Al on Hf's site next to F on O's site in HfO2 in Pca21 (charge +1, spin 1/2, on the O site with 3 Hf at a mean 2.10 Å, about C1 symmetry, nucleus: Hf with 7 O at 2.01 to 2.30 Å, 2.3 Å from the atom with the most spin) was studied in PBEsol on HSE06 geometries (remark: a lower, rearranged state exists; the electron may be partly the host's own; the isotropic part lacks core polarization), where its ¹⁷⁷Hf isotropic hyperfine parameter a_iso equals -6.96 MHz and its ¹⁷⁷Hf anisotropic hyperfine parameter b (A∥ = a + 2b) equals -0.13 MHz.